[PBEsol on HSE06 geometries] diamond-cubic Ge (Fd-3m), Co on Ge's site, at the measured lattice, charge -2, spin 3/2, about Td symmetry, nucleus: Ge with 4 Ge at 2.44 to 2.45 Å, 6.18 Å from the atom with the most spin, mean of 12 alike (remark: the isotropic part lacks core polarization): isotropic component of the germanium-73 hyperfine tensor = -4.71 MHz, uniaxial part (A∥ − A_iso)/2 of the Ge-73 hyperfine tensor = -0.29 MHz